Computed values

| compound | symmetry | functional | density [g/cm³] | energy above competing phases [meV/atom] | cohesive energy [eV/atom] |
|---|---|---|---|---|---|
| lithium magnesium vanadium oxide LiMg6V6O13 | #148 | r2SCAN | 4.53 | 10 | 5.59 |